Simulation summary

* AlSiTe₃ in R3̄, #148: HSE06 calculated VBM–CBM gap 1.88 eV
* Mn₆CoRu in Cmmm, #65, spin-unpolarized: r2SCAN enthalpy of formation 0.49 eV per atom
* BaCrS2 in P4/nmm: r2SCAN enthalpy of formation -1.66 eV per atom
* SbAsS3 in Pnma: r2SCAN+rVV10 density ρ 4.11 g/cm^3, energy above the lowest-energy combination of other phases 36 meV atom⁻¹, cohesive energy Ec 3.23 eV per atom [experimental value: SbAsS3 (getchellite, P21/c): density 4.01 g/cm³ (X-ray density from cell)]
* CaSeO4 in Pnma: r2SCAN V/N 15.4 Å3/atom
* halite (sodium chloride), (1 0 0) slab: r2SCAN specific surface energy 0.20 J m-2 [experimental value: surface energy 0.3 J/m² ((100) face, 298 K)]
* LiNi₃AlO₅ in Cm, #8: r2SCAN+U V/N 8.7 Å3/atom
* ordered ZnGe₀.₅Si₀.₅P₂(1 1 0) in I4̄, #82: r2SCAN specific surface energy 0.94 J m-2